Compound & Space group & Functional & Plasma frequency [eV] & RMS Fermi velocity [×10⁵ m/s] & Interconnect figure of merit ρλ [×10⁻¹⁶ Ω m²] & Smallest intraband plasma frequency [eV] & Largest principal value of ω$_{p}$ [eV] & ρ$_{0λ}$ along the best axis [×10⁻¹⁶ Ω m²] \\
\hline
Sc$_{6}$Cu$_{2}$In & Immm & DFT (r2SCAN) & 1.28 & 1.48 & 49.0 & 1.17 & 1.46 & 41.3 \\